Simulation summary

gas-phase reaction SeBr2 + H2O → SeBr(OH) + HBr / ωB97M-V//PBE0-D3(BJ) (remark: not checked against measurements) / ΔH$_{rxn}$ at 298 K 59.7 kJ/mol / Gibbs free energy change of the reaction at 298 K and 1 bar 59 kJ/mol / Gibbs free energy change of the reaction at 500 K and 1 bar 58 kJ/mol / Gibbs free energy change of the reaction at 700 K and 1 bar 56 kJ/mol
AlI$_3$_ads → AlI$_2$_ads + I_ads on aluminum-terminated Al$_3$Ti(110) / harmonic transition-state theory on RPBE//rev-vdW-DF2 (remark: it probably has a faster way to split) / log10 k$_f$(200 °C) in s⁻¹ 12.2 / log10 k$_f$(300 °C) in s⁻¹ 12.2 / log10 k$_f$(400 °C) in s⁻¹ 12.2 / lg(k$_{rev}$/s⁻¹) at 300 °C, site-normalised, unit coverages 10.9 / reactive sticking coefficient at 300 °C (log10) 0.0
surface reaction CH$_3$OH(ads) + F(ads) → CH$_3$O(ads) + HF(ads) on Mo(110) bearing 7.1 preadsorbed F per nm², supercell area of 1.12 nm² / harmonic transition-state theory on r2SCAN+rVV10//rev-vdW-DF2 (remark: the same calculation in rev-vdW-DF2 missed its lab check on clean surfaces' barriers; the layer rearranges into a higher form than its reference, and a lower one may exist) / log10(k$_f$/s⁻¹) at 200 °C, per site at unit coverages 8.9 / log10(k$_f$/s⁻¹) at 300 °C, per site at unit coverages 9.9 / log10(k$_f$/s⁻¹) at 400 °C, per site at unit coverages 10.7
dissociation of an isolated CrBr$_2$ molecule into CrBr and Br⁻ upon capture of a free electron / CCSD(T)//ωB97X-D3(BJ) (remark: not checked against measurements) / thermochemical threshold at 0 K 0.02 eV
gaseous SiEt(NMe2)2⁺, singlet, cation of: bis(dimethylamido)(ethyl)silicon / ωB97X-D3(BJ) / r(Si-C) (center to ligand) 1.841 Å / r(Si-N) (center to ligand) 1.657 Å / minimum C-Si-N angle 119 ° / maximum C-Si-N angle 121 ° / N–Si–N interatomic angle 120 °
a-In-Zn-O (In:Zn = 2:1) containing an H_i defect, -1 charge state, H–Zn and H–In bond lengths 1.74 and 1.85 Å, shortest H···O distance 2.65 Å / r2SCAN meta-GGA (remark: a learned potential made the glass; this method's wavenumbers just missed their lab check) / ω$_{max}$ of H (harmonic) 1446 cm-1 / q$_{Bader}$(H) -0.40 e
additional O atom in a-TiN, one cell, most stable site, distances to neighboring Ti atoms 1.95, 1.99, 2.02 and 2.05 Å, without ZPE correction / r2SCAN meta-GGA (remark: not checked against measurements; a learned potential made the glass) / ΔE$_{sol}$ per atom from triplet O$_2$(g) at the lowest-energy site -4.78 eV
InGaZnO$_4$ in a low-density amorphous state at 4.75 g/cm³, O atom (bonded to 2 In and 1 Ga; 3.07 Å from the defect) at interstitial H (charge -1; as a hydroxyl; nearest metals In at 2.5 Å, Zn at 2.5 Å, In at 2.8 Å, Ga at 2.9 Å and In at 3.0 Å) / r2SCAN meta-GGA (remark: not checked against measurements; a learned potential made the glass; metals trap two of the electrons, and in HSE06 such forms are almost never as stable as charge +1; without the cell's charged background, about 0.2 eV higher per unit of positive charge; with the core hole its sign may differ) / initial-state oxygen 1s core-electron binding energy minus its mean value in the film without defects 0.22 eV / defect-induced initial-state shift in the O 1s binding energy of the same atom 0.07 eV
charge-compensated Al/Ce co-doped polar orthorhombic HfO$_2$ (Pca2_1) with Al on 12.5% and Ce on 6.25% of cation sites and vacancies on 3.12% of O sites, all stresses relaxed to zero, one SQS model Hf$_{26}$Al$_4$Ce$_2$O$_{62}$, homogeneous (not domain-wall) switching with polar and spacer layers swapped / r2SCAN+rVV10 (remark: not checked against measurements) / ferroelectric switching barrier 28.8 meV per formula unit / energy difference between the reversed and initial states at fixed dopant positions 12.6 meV per formula unit / P$_s$ = ΔP/2 along the c axis 38.1 μC/cm2
amorphous indium gallium zinc oxide with an atomic ratio of In:Ga:Zn = 3:2:1, In atom (bonded to 5 O; 3.39 Å from the defect) at an O vacancy holding one H (charge +1; as H on metal; the missing O was bonded to 2 In and 2 Ga; nearest metals Ga at 2.1 Å, In at 2.2 Å, In at 2.2 Å, Ga at 2.4 Å and In at 3.5 Å) / LAK on r2SCAN geometries (remark: such values missed their lab check, which had only other elements; a learned potential made the glass) / ¹¹⁵In NMR quadrupolar coupling parameter C_Q 132 MHz
Σ13 (31-40) twin boundary in WC-type MoP / r2SCAN meta-GGA (remark: not checked against measurements) / Griffith work of fracture to the crystal's plain, relaxed surfaces 3.69 J m⁻² / bulk work of separation W$_{sep}$ for the same planes as the GB 4.93 J m⁻²
Ru(0001) (clean surface), C atom (in C6H7; bonded to 3 C, and to Ru of the surface) of reacted Pt(MeCp)Me3 (split into C2H6Pt (on Ru), C6H7 (on Ru) and CH3 (on Ru)), adsorption density 0.99 nm⁻² / r2SCAN ΔSCF on r2SCAN+rVV10 geometries (remark: not checked against measurements; other products may be lower) / core-level C 1s binding-energy shift (relative to C bonded to 3 C and Pt in gaseous Pt(MeCp)Me3, after adding the adsorbate-free surface's work function) -1.30 eV / initial-state part of the C 1s shift (relative to C bonded to 3 C and Pt in gaseous Pt(MeCp)Me3, after adding the adsorbate-free surface's work function) 1.04 eV / final-state (screening) part of the C 1s shift (relative to C bonded to 3 C and Pt in gaseous Pt(MeCp)Me3, after adding the adsorbate-free surface's work function) -2.34 eV
slab model of the antipolar orthorhombic Pbca HfO$_2$ (010) surface (free-standing, 6 cation layers), indices in the a, b, c = 10.0, 5.2, 5.0 Å setting, adsorbate-free / one-shot HSE06 on r2SCAN+rVV10 orbitals and geometries (remark: this method missed its lab check; the k-mesh can miss a band edge) / IE from the bulk valence band edge (two-face mean) 10.05 eV
gaseous ZnCl(OEt)⁻, doublet, anion of: chloro(ethoxo)zinc / ωB97X-D3(BJ) / Hirshfeld charge of the zinc atom 0.06 e / Hirshfeld charge of the chlorine atom -0.50 e / Hirshfeld group charge q(OEt) -0.56 e / Hirshfeld spin density on Zn 0.83 / Hirshfeld spin density on Cl 0.09 / Hirshfeld spin population on the ethoxy ligand 0.08
LuNiGa (#62), relaxed using the r2SCAN functional, b the shortest axis and c the longest / LAK + Boltzmann transport with a constant relaxation time (remark: the same calculation in r2SCAN missed its lab check on Hall coefficients for a constant mean free path; so anisotropic that a polycrystal's value can lie far from the mean) / ordinary Hall coefficient R$_0$ at 295 K in a weak field parallel to a (negative for electron-like carriers) 0.342 ×10⁻¹⁰ m³/C / ordinary Hall coefficient for B ∥ b and ω$_{cτ}$ ≪ 1 at 295 K (R$_H$ < 0 for electrons) -4.76 ×10⁻¹⁰ m³/C / weak-field ordinary Hall constant at 295 K for a c-axis field (positive if hole-like) -0.234 ×10⁻¹⁰ m³/C / ordinary Hall coefficient R$_0$ in the weak-field limit at 295 K, averaged over directions (negative for electron-like carriers) -1.55 ×10⁻¹⁰ m³/C
sinoite (disilicon dinitride oxide), F at the O position, charge +1, atom: Si with 3 N at 1.68 to 1.69 Å and 1 F at 1.79 Å, 1.8 Å from the defect / PBEsol ΔSCF on r2SCAN geometries (remark: such values missed their lab check; the frozen core may make Si's shifts 10 to 20% too large) / binding-energy shift of the Si 2p photoemission peak from its position in the defect-free material 1.41 eV
an O vacancy near the interface of amorphous SiO2 on amorphous InGaZnO4 (model 2), 0.5 Å into the amorphous InGaZnO4 from interface 2, at a site bonded to 2 In + 1 Si, Fermi level at the VBM of amorphous InGaZnO4, against O2 molecules / HISS (remark: one site in one model; not checked against measurements) / E$_{form}$(q = +1) 2.94 eV / E$_{form}$(q = 0) 5.23 eV
a regular Hf-O bond near the interface of amorphous HfO2 on amorphous In2O3, 1.5 Å into the amorphous HfO2 from interface 2, total charge 0, reaction: among the atoms of Hf-O + H2, a step that breaks In-O, In-O, In-O, In-O, In-O, O-Hf and H-H and forms In-O, In-O, In-O, In-O, In-O, In-O, In-O, O-H and O-H / RPBE (remark: one path at one site in one model; an end point may not be fully relaxed; may include a change elsewhere in the stack; not checked against measurements) / relative energy of the initial state (zero: separated neutral site and H$_2$ gas molecule) 1.07 eV
pair of neutral K and Y atoms in vacuum, lowest-lying state found, classical elastic scattering, repulsive part of the interaction, Y initially at rest, vs. K lab kinetic energy / scalar-relativistic r2SCAN (remark: not checked against measurements) / nuclear stopping cross section per target atom at a projectile energy of 144 eV 269 eV Å² / nuclear stopping cross section per target atom at a projectile energy of 432 eV 468 eV Å² / nuclear stopping cross section per target atom at a projectile energy of 1440 eV 766 eV Å² / nuclear stopping cross section per target atom at a projectile energy of 4319 eV 1100 eV Å²
charge-compensated Y/Ce co-doped polar orthorhombic ZrO$_2$ (Pca2_1) with Y on 12.5% and Ce on 6.25% of cation sites and vacancies on 3.12% of O sites, fully relaxed, one Zr$_{26}$Y$_4$Ce$_2$O$_{62}$ special quasirandom structure (SQS), single-domain, x_1 along the long axis and x_3 along P, with P referenced to fluorite / HSE06 hybrid DFT (remark: not checked against measurements; the polar phase is strongly distorted) / d33 -0.4 pm/V / d31 0.4 pm/V / d32 -1.9 pm/V / d15 1.1 pm/V / d24 11.8 pm/V / effective piezoelectric coefficient d33,f of a clamped film along c -0.89 pm/V
fluorinated α-Al2O3(1-102), with 8.2 terminal F and 8.2 bridging F per nm², etch step *AlF3 + HF(g) → *AlF3-F + H (on 1 O) (HF splitting its H-F bond), cell area 1.22 nm² / rev-vdW-DF2//r2SCAN+rVV10 (remark: not checked against measurements; a higher saddle may lie on the way; a lower path may exist; a surface atom is also pulled from its site; other bonds change too; the product isn't quite the equation's; the saddle covers only a later part of the step; the saddle covers only part of the step; the surface is metastable, as it has a lower form) / energy barrier for the reverse reaction 2.59 eV
monoclinic (P21/c) HfO2 with Nd on 12.5% of the cation sites and compensating vacancies on 3.12% of the O sites, stress-free, one quasi-random Hf28Nd4O62 cell / HSE06 hybrid DFT (remark: not checked against measurements; 4f levels left out) / calculated band gap (counting any defect levels) 5.35 eV
hydrogen-covered Si(001)-(2×1) surface, apart from the reaction site, with one antimony atom in the nearest equivalent top-layer site that has no bond to the reaction site, reaction Cl* + H* → HCl(g) (recombinative desorption) at neighbouring atoms of two dimers in one row (Si-Cl and Si-H), no H on Sb, 2.36 nm² surface cell / transition-state theory on rev-vdW-DF2//r2SCAN+rVV10 (remark: r2SCAN+rVV10 missed its lab check on barriers; the products lie above the transition state) / log10 k (k in s⁻¹) at 400 °C -6.4 / log10 k (k in s⁻¹) at 600 °C -1.7 / log10 k (k in s⁻¹) at 800 °C 1.3 / log10 k (k in s⁻¹) at 1000 °C 3.3
pair of neutral Os and Bi atoms in vacuum, lowest electronic state found, relative to the separated-atom limit / scalar-relativistic CCSD(T) (remark: not checked against measurements; lacks spin-orbit coupling, which matters here) / interatomic potential energy U(r) at r = 1.2 Å 159.8 eV / interatomic potential energy U(r) at r = 1.3 Å 104.8 eV / interatomic potential energy U(r) at r = 1.4 Å 68.45 eV / interatomic potential energy U(r) at r = 1.5 Å 44.26 eV / interatomic potential energy U(r) at r = 1.8 Å 9.681 eV / interatomic potential energy U(r) at r = 2 Å 1.723 eV
Cu(111) (clean), band of the C-C stretch of CH bonded to two C (mixed with the bend of CH bonded to two C; the 3rd highest in wavenumber of 3 such; one mode per cell) at the reacting site after the step aniline → NHPh* + H* (aniline dissociates at a bond to H), 0.9 nm² surface cell / rev-vdW-DF2 (remark: such values missed their lab check in r2SCAN+rVV10; the product may have lower forms) / ν̃_harm 1014 cm-1
SiCl$_3$N(C(CH$_3$)(NCH$_3$))(CH$_3$)* → SiCl$_2$N(C(CH$_3$)(NCH$_3$))(CH$_3$)* + Cl* on the Ru/Si-terminated (110) surface of CsCl-type RuSi / RPBE//rev-vdW-DF2 (remark: an adsorbed state has a lower form, perhaps behind a barrier; a lower, chelated state may have been missed; the reactant is unbound in this method, so this means little) / energy barrier for the surface reaction from the adsorbed initial state 1.32 eV
clean Ge(100)-p(2×2) with buckled dimers, reaction GeCl4 → GeCl3* + Cl*, 1.28 nm² slab cell, gas phase at 10 Pa / transition-state theory on optB88-vdW//r2SCAN+rVV10 (remark: r2SCAN+rVV10 missed its lab check on sticking probabilities; a lower path may exist) / log10(r$_{net}$ / s⁻¹) per site at 150 °C, competing reactions neglected 3.3 / log10(r$_{net}$ / s⁻¹) per site at 250 °C, competing reactions neglected 2.8 / log10(r$_{net}$ / s⁻¹) per site at 350 °C, competing reactions neglected 2.4 / log10(r$_{net}$ / s⁻¹) per site at 450 °C, competing reactions neglected 2.2
BCl$_3$* → BCl$_2$* + Cl* on Ir(111) / r2SCAN+rVV10//rev-vdW-DF2 (remark: the same calculation in rev-vdW-DF2 missed its lab check) / energy barrier for the surface reaction from the adsorbed initial state 0.09 eV / TS energy vs. gas-phase reactant -1.50 eV
an α-In2Se3-type monolayer of Ga2Se3, at -2% biaxial strain, in a form that is polar, but stacked as AbBaC, on the polar form's lattice / r2SCAN meta-GGA (remark: not checked against measurements) / E − E$_{polar}$ 11.54 meV per 5-atom cell
pair of neutral Zn and La atoms in vacuum, most stable electronic state found / scalar-relativistic r2SCAN / energy separation of the two lowest-lying electronic configurations found at an internuclear distance of 0.4 Å 0.53 eV / energy separation of the two lowest-lying electronic configurations found at an internuclear distance of 0.45 Å 0.16 eV / energy separation of the two lowest-lying electronic configurations found at an internuclear distance of 0.5 Å 0.88 eV / energy separation of the two lowest-lying electronic configurations found at an internuclear distance of 0.6 Å 0.25 eV / energy separation of the two lowest-lying electronic configurations found at an internuclear distance of 0.7 Å 0.07 eV / energy separation of the two lowest-lying electronic configurations found at an internuclear distance of 0.8 Å 0.62 eV
gallium nitride (#186), I$_1$ stacking fault on (0001), stretched by 3% perpendicular to the plane, with the work term for that constant stress included / LDA on r2SCAN geometries / electron potential energy discontinuity at the fault, positive if higher on the cation-face side -0.061 eV
phosphosilicate glass with one P to eight Si (modelled as Si32P4O74), one H2O molecule, at one cell's lowest site, centred 2.3 Å from the nearest atom of the undisturbed glass, closest contact H to O 2.00 Å, at rest / r2SCAN+rVV10 (remark: the glass is a bond-switching model) / 7th highest harmonic frequency from the guest-only partial Hessian 340 cm-1 / 8th highest harmonic frequency from the guest-only partial Hessian 240 cm-1 / 9th highest harmonic frequency from the guest-only partial Hessian 210 cm-1